First-principles data

r2SCAN meta-GGA run on triclinic Ca₄Pb₃Ti₃Ta₅O₂₄F₃ (P1) finished: shear modulus of elasticity = 74 GPa, elastic modulus = 184 GPa
r2SCAN+rVV10 run on rhombohedral LiCu₂Bi₇Sb₂ (R3m) finished: compression modulus = 41 GPa